First-principles data

When VMoO₅ (No. 85) is calculated with r2SCAN, the volumetric mass density is 4.00 g/cc, the E_hull (compound itself excluded from the hull) is 2 meV per atom and the cohesion energy is 5.82 eV atom⁻¹. When Ti₃Ni₄Sb₄ (No. 215) is calculated with PBE, the volumetric mass density is 6.97 g/cc, the E_hull (compound itself excluded from the hull) is -86 meV per atom and the cohesion energy is 4.69 eV atom⁻¹. When LiNbB₃H (No. 63) is calculated with r2SCAN, the volumetric mass density is 4.22 g/cc, the cohesion energy is 5.40 eV atom⁻¹ and the electronic density of states at the Fermi level N(E_F) is 0.09 per eV per atom. When Lu₂TeO₆ (No. 136) is calculated with r2SCAN+rVV10, the volumetric mass density is 8.18 g/cc, the E_hull (compound itself excluded from the hull) is 49 meV per atom and the cohesion energy is 5.96 eV atom⁻¹. We ran r2SCAN on LaPdAl (No. 62) and found that its volumetric mass density is 6.85 g/cc, its E_hull (compound itself excluded from the hull) is -21 meV per atom, its cohesion energy is 4.71 eV atom⁻¹ and its electronic density of states at the Fermi level N(E_F) is 0.30 per eV per atom. When RbOsO₄ (No. 88) is calculated with r2SCAN, the volumetric mass density is 4.98 g/cc, the E_hull (compound itself excluded from the hull) is -17 meV per atom and the cohesion energy is 4.77 eV atom⁻¹. When KNiMn₃O₈ (No. 166) is calculated with r2SCAN+U, the volumetric mass density is 3.51 g/cc. When AlCrO₃ (No. 148) is calculated with r2SCAN, the volumetric mass density is 4.64 g/cc, the E_hull (compound itself excluded from the hull) is 16 meV per atom and the cohesion energy is 5.98 eV atom⁻¹. When BaTi₂OTe₂ (No. 123) is calculated with r2SCAN, the volumetric mass density is 5.93 g/cc, the E_hull (compound itself excluded from the hull) is 158 meV per atom, the cohesion energy is 4.89 eV atom⁻¹ and the electronic density of states at the Fermi level N(E_F) is 0.33 per eV per atom. When Rb₂KIrO₆ (No. 12) is calculated with r2SCAN, the volumetric mass density is 4.79 g/cc and the cohesion energy is 3.76 eV atom⁻¹. When Cs₂LiMoCl₆ (No. 164) is calculated with r2SCAN+U+rVV10, the volumetric mass density is 3.56 g/cc. We ran r2SCAN on AgMgF₃ (No. 167) and found that its volumetric mass density is 5.27 g/cc, its E_hull (compound itself excluded from the hull) is -15 meV per atom and its cohesion energy is 4.22 eV atom⁻¹. When V2O3F4 (C2/c) is calculated with r2SCAN+U, the volumetric mass density is 3.32 g/cc and the E_hull (compound itself excluded from the hull) is -13 meV per atom. We ran PBE on AgInS₂ (No. 216) and found that its volumetric mass density is 1.85 g/cc, its E_hull (compound itself excluded from the hull) is 262 meV per atom and its cohesion energy is 2.92 eV atom⁻¹. Measurements on AgInS2 (laforetite, I-42d) find a density of 4.92 g/cm³. When CuTiCl₆ (No. 3) is calculated with r2SCAN+U+rVV10, the volumetric mass density is 2.58 g/cc and the E_hull (compound itself excluded from the hull) is 66 meV per atom. We ran r2SCAN+rVV10 on Hg5O3BrF (P-1) and found that its volumetric mass density is 9.96 g/cc and its cohesion energy is 2.08 eV atom⁻¹. We ran r2SCAN on B3 CaO (no spin) and found that its volumetric mass density is 2.64 g/cc and its cohesion energy is 5.43 eV atom⁻¹. Measurements on CaO (Fm-3m) find a density of 3.32 g/cm³ (theoretical density) and a cohesive energy of 1062.5 kJ/mol (298.15 K, enthalpy of atomisation at 298 K). We ran r2SCAN on KHgF₃ (No. 221) and found that its volumetric mass density is 5.34 g/cc, its E_hull (compound itself excluded from the hull) is 52 meV per atom and its cohesion energy is 2.91 eV atom⁻¹. We ran r2SCAN+rVV10 on Cs₂CdTeI₂ (No. 44) and found that its volumetric mass density is 4.12 g/cc, its E_hull (compound itself excluded from the hull) is 190 meV per atom and its cohesion energy is 2.57 eV atom⁻¹. When MgMn6Ge6 (P6/mmm) is calculated with PBE, the volumetric mass density is 7.07 g/cc, the E_hull (compound itself excluded from the hull) is -11 meV per atom, the cohesion energy is 3.79 eV atom⁻¹ and the electronic density of states at the Fermi level N(E_F) is 0.57 per eV per atom. When MnMoCl₄ (No. 89) is calculated with r2SCAN+U, the volumetric mass density is 2.93 g/cc and the E_hull (compound itself excluded from the hull) is 135 meV per atom. We ran r2SCAN on BaFeI₄ (No. 121) and found that its volumetric mass density is 4.45 g/cc, its E_hull (compound itself excluded from the hull) is 49 meV per atom and its cohesion energy is 3.14 eV atom⁻¹. We ran r2SCAN on Ti₂TcGa (No. 123) and found that its volumetric mass density is 7.21 g/cc, its E_hull (compound itself excluded from the hull) is -25 meV per atom, its cohesion energy is 5.24 eV atom⁻¹ and its electronic density of states at the Fermi level N(E_F) is 0.33 per eV per atom. When YAcCl₆ (No. 174) is calculated with r2SCAN+rVV10, the volumetric mass density is 4.22 g/cc, the E_hull (compound itself excluded from the hull) is 28 meV per atom and the cohesion energy is 4.81 eV atom⁻¹.